Calculated properties

Calculations on Sr3Ag4Sn4 [Immm, #71] with r²SCAN yield a ρλ figure of merit along the worst transport axis of 29.6 ×10⁻¹⁶ Ω m².
Calculations on Ba3GaS4Cl [Pnma, #62] with r2SCAN+rVV10 yield a ΔE(VB1–VB2) of 0.00 eV.
With r²SCAN, we obtain for MgPd2Ga [Cmcm, #63] a plasma energy of 7.09 eV, a √⟨v_F²⟩ of 9.02 ×10⁵ m/s, an electrical resistivity times electron MFP of 9.06 ×10⁻¹⁶ Ω m², a lowest free-carrier plasma energy of 6.88 eV, a maximum plasma energy ħω_p of 7.39 eV and a ρλ along the most favorable axis of 8.30 ×10⁻¹⁶ Ω m².
Calculations on Th7Os3 [P6_3mc, #186] with r²SCAN yield a first-neighbor distance r(Th–Os) of 2.85 Å.
Calculations on Na4Y3BiS8 [R-3m, #166] with r²SCAN yield a hole effective mass m_h* in the (001) plane of 0.96 m_e and a c-axis hole mass m_h,c of 4.2 m_e.
Calculations on Cd3PtO2(BO3)2 [C2/m] with HSE yield a calculated E_g of 3.38 eV.
With r²SCAN, we obtain for LaSb3O9 [Cmcm, #63] an average La Bader charge of 2.32 e, an average Sb Bader charge of 3.11 e and an average O Bader charge of -1.30 e.
With r2SCAN+rVV10, we obtain for C7H3O2N2Cl [P-1] a mean atoms-in-molecules (AIM) basin volume for C of 9.9 Å3, a mean atoms-in-molecules (AIM) basin volume for H of 5.6 Å3, a mean atoms-in-molecules (AIM) basin volume for O of 15.8 Å3, a mean atoms-in-molecules (AIM) basin volume for N of 15.1 Å3 and a mean atoms-in-molecules (AIM) basin volume for Cl of 28.9 Å3.
Calculations on PrB2C2 [P4/mbm] with r²SCAN yield an imaginary part of the interband dielectric function at 0.5 eV of 13, an imaginary part of the interband dielectric function at 0.75 eV of 12, an imaginary part of the interband dielectric function at 1 eV of 4.4, an imaginary part of the interband dielectric function at 1.25 eV of 2.3, an imaginary part of the interband dielectric function at 1.5 eV of 2.0 and an imaginary part of the interband dielectric function at 2 eV of 5.3.
With r²SCAN, we obtain for La4W3N10 [I4/mmm] a λ_dip (reflectance) of 740 nm and a minimum reflectance of the dip of 33 %.
With r²SCAN, we obtain for Y3Co2Pt [P4/mmm] a saturation magnetization of 0.11 T and a spin polarization P at the Fermi energy of 39 %.
Calculations on CsY(SeO3)2 [Pa-3] with r²SCAN yield a Pugh's ductility index (B/G) of 1.28, a longitudinal wave speed c_L of 4.08 km s⁻¹, a transverse elastic wave velocity v_t of 2.52 km s⁻¹, an average acoustic velocity of 2.78 km s⁻¹, a Debye temperature (Θ_D) of 320 K and a minimum lattice thermal conductivity of 0.76 W/m-K.
Calculations on TlBaPSe4 [P2_1/m, #11] with r2SCAN+rVV10 yield an effective electron mass at 3° to the [10−1] direction of 0.48 m_e, a b-axis electron effective mass of 0.50 m_e and an effective electron mass at 14° to the [101] direction of 0.98 m_e.
With HSE, we obtain for V2O3F3 [P1, #1] a calculated E_g of 2.41 eV.
Calculations on ZnP3 [Pmmn, #59] with r²SCAN yield a D(E_F) of 0.073 per eV per atom.
With r²SCAN, we obtain for Nd2Mn3Sb4S12 [P-1, #2] an effective mass of holes at an angle of 9° to [1−10] of 1.4 m_e, an effective hole mass along a direction tilted 3° from the c axis of 2.8 m_e and a hole effective mass at 28° from the a* axis of 12 m_e.